DFT results

formula, symmetry, system, method, remark, result
Ga7AlAs8, F-43m, "Bi_Ga, atomically ordered alloy, substitution at the 4a Wyckoff site, 4 neighbouring As atoms, average site–As distance 2.46 Å", HSE06, -, highest stable charge 2 e; lowest stable charge 0.00 e
Ga3AlP4, P-43m, "Mo_Ga, ordered alloy", HSE06, -, highest stable charge 1 e; lowest stable charge -1 e
zircon (ZrSiO4), -, Ti_Si, HSE06, a charge may not be stable; the carriers may be the host's own; this method missed its lab check, highest stable charge 2 e
MgZnO2, Pmc21, "Re_Mg, ordered alloy", DD-RSH-CAM, -, highest stable charge 4 e; lowest stable charge -1 e
paratellurite (TeO2), -, Ag_i, DD-RSH-CAM, a lower state may be missing; a charge may not be stable; the carriers may be the host's own; this method missed its lab check, highest stable charge 3 e
BiSbTe3, P2/m, "B_Te, ordered alloy, 2n site with mixed 1 Sb / 2 Bi coordination, mean neighbour distance 3.04 Å", r²SCAN+rVV10 with HSE06 band edges, a further charge may be stable; a charge may not be stable; this method missed its lab check, highest stable charge -1 e; lowest stable charge -3 e
ZnTe, F-43m, interstitial Ag, HSE06, a lower state may be missing; this method missed its lab check, highest stable charge 1 e
In3AlAs4, P-43m, "Nb_Al, ordered alloy", r²SCAN+rVV10 with HSE06 band edges, a charge may not be stable, highest stable charge 2 e
tetragonal PbTiO3, P4mm, Au on Pb's site, HSE06, -, highest stable charge 1 e; lowest stable charge -1 e
zinc-blende ZnS, F-43m, Bi on S's site, HSE06, not checked against measurements, highest stable charge 2 e; lowest stable charge -1 e
wurtzite InN, P63mc, interstitial Li, HSE06, a lower state may be missing; this method missed its lab check, highest stable charge 1 e; lowest stable charge 0.00 e
HfSiO4, I41/amd, Be_Hf, r²SCAN with HSE06 band edges, a further charge may be stable, highest stable charge 2 e; lowest stable charge -2 e
YAl3N4, Cm, "Ag_Al, atomically ordered alloy, substitution at the 2a Wyckoff site, 4 neighbouring N atoms, average site–N distance 1.96 Å", r²SCAN with HSE06 band edges, a charge may not be stable; the carriers may be the host's own; a further charge may be stable, highest stable charge 4 e
orthorhombic PbZrO3, -, Ru_i, r²SCAN with HSE06 band edges, a lower state may be missing; a further charge may be stable, highest stable charge 5 e
wurtzite CdS, P63mc, Au_Cd, DD-RSH-CAM, a lower state may be missing; a further charge may be stable; this method missed its lab check, highest stable charge 2 e; lowest stable charge -1 e
Al8SbAs7, F-43m, "O_i, ordered alloy", r²SCAN with HSE06 band edges, a lower state may be missing, highest stable charge 1 e; lowest stable charge -2 e
rutile GeO2, P42/mnm, Rh on Ge's site, HSE06, -, highest stable charge 1 e; lowest stable charge -1 e
HfZrO4, P-1, "Se on O's site, an ordered alloy, on the 2i site with 1 Hf + 2 Zr + 1 O neighbours at a mean 2.20 Å", r²SCAN with HSE06 band edges, a further charge may be stable, highest stable charge 6 e; lowest stable charge 0.00 e
GaAlSb2, P-4m2, "O_i, ordered alloy", DD-RSH-CAM, a lower state may be missing; this method missed its lab check, highest stable charge 0.00 e; lowest stable charge -2 e
Mg3CdTe4, P-43m, "Er_Mg, ordered alloy", HSE06, the carriers may be the host's own; this method missed its lab check, highest stable charge 1 e
3R-MoS2, R3m, Pb_Mo, r²SCAN+rVV10 with HSE06 band edges, -, highest stable charge 0.00 e; lowest stable charge -2 e
tausonite (SrTiO3), -, As_O, HSE06, not checked against measurements, highest stable charge 7 e
c-BAs, -, Br on As's site, HSE06, -, highest stable charge 2 e; lowest stable charge 0.00 e
alpha-As2Se3, -, Ar_i, r²SCAN+rVV10 with HSE06 band edges, the carriers may be the host's own; a lower state may be missing; the guest may have taken a host atom's site, highest stable charge 2 e
cubic Sc2O3, Ia-3, Mo_i, r²SCAN with HSE06 band edges, a lower state may be missing; a further charge may be stable, highest stable charge 6 e; lowest stable charge 0.00 e
wurtzite BeO, P6₃mc, Ag at the Be position, r²SCAN with HSE06 band edges, a further charge may be stable; the carriers may be the host's own; a charge may not be stable; this method missed its lab check, highest stable charge 2 e
ferroelectric LiTaO3, R3c, Fe_Ta, DD-RSH-CAM, the carriers may be the host's own; a charge may not be stable; a further charge may be stable; this method missed its lab check, highest stable charge 5 e
zinc blende GaP, F-43m, Pd_Ga, HSE06, -, highest stable charge 1 e
GaAl3P4, P-43m, "Cl_i, ordered alloy", HSE06, a lower state may be missing; this method missed its lab check, highest stable charge 1 e; lowest stable charge -1 e
luzonite Ga3AlAs4, -, "F_As, ordered alloy", DD-RSH-CAM, -, highest stable charge 2 e; lowest stable charge -2 e
Al2SbAs, P-4m2, "Sn_Sb, ordered alloy", DD-RSH-CAM, this method missed its lab check, highest stable charge 1 e; lowest stable charge -1 e
Ge4Se3S, P-1, "Bi_Ge, ordered alloy, Wyckoff 2i, site coordination 1 S + 2 Se, d_avg = 2.53 Å", r²SCAN+rVV10 with HSE06 band edges, this method missed its lab check, highest stable charge 1 e; lowest stable charge -1 e